Task: estimate the transition-state theory on HSE06-D3(BJ)//r2SCAN+rVV10 result for the reaction O-H* + SbBr3 → O-SbBr2* + HBr (first ligand exchange) on α-cristobalite SiO2(101) with 4.9 single silanols per nm² (1.63 nm² cell) (remark: r2SCAN+rVV10 missed its lab check on barriers; a higher saddle may lie on the way; the products lie above the transition state).
Answer: log10 r (r in s⁻¹ per free site), from the gas phase at 1 Torr and 100 °C 1.0, log10 r (r in s⁻¹ per free site), from the gas phase at 1 Torr and 200 °C 0.8, log10 r (r in s⁻¹ per free site), from the gas phase at 1 Torr and 300 °C 0.7, log10 r (r in s⁻¹ per free site), from the gas phase at 1 Torr and 400 °C 0.6, log10 of the surface reaction rate constant in s⁻¹, starting from the adsorbed state, at 100 °C 2.1 and log10 of the surface reaction rate constant in s⁻¹, starting from the adsorbed state, at 200 °C 4.2